Simulation summary

r2SCAN+SOC predicts that Y2In in P63/mmc (+2.4% uniaxial strain along [1-100], other dimensions held) has a density of states within about 0.2 eV of the Fermi energy of 1.249 states/eV per atom, a strain energy E$_s$ of 4.270 meV per atom and a σ$_{uniaxial}$ (tensile > 0) of 1.971 GPa. DFT (PBEsol) gives TaW4 in R-3m a density of states within about 0.2 eV of the Fermi energy of 0.386 states/eV per atom.